Simulation summary

* Sr2NbO4 (P4/mmm), wavelength: 633, thickness: 10: r²SCAN+rVV10 difference in reflectivity between polarization directions at a wavelength of 633 nm 69 points
* LiIrSb (F-43m), wavelength: 633, thickness: 10: PBEsol difference in reflectivity between polarization directions at a wavelength of 633 nm 0 points, average C_abs/V of a small sphere in water (λ = 400–700 nm) 24.1 μm² per μm³, average C_abs/V of a small sphere in water (λ = 700–1350 nm) 4.8 μm² per μm³, imaginary part of the interband dielectric function averaged over 800–2500 nm 22.9
* SrPd2As2 (I4/mmm), wavelength: 633, thickness: 10: PBEsol difference in reflectivity between polarization directions at a wavelength of 633 nm 34 points, average C_abs/V of a small sphere in water (λ = 400–700 nm) 22.4 μm² per μm³, average C_abs/V of a small sphere in water (λ = 700–1350 nm) 8.6 μm² per μm³, imaginary part of the interband dielectric function averaged over 800–2500 nm 15.1